Simulation summary

Calculations on tetragonal HfMgZn in P4/nmm with N12 yield a B0 of 75 GPa.